Calculated properties

With RPBE//rev-vdW-DF2, we obtain for the reaction Al(hfac)* → Al* + hfac* on Ru(0001) (hfac: hexafluoroacetylacetonate) an activation barrier from the adsorbed reactant of 1.43 eV.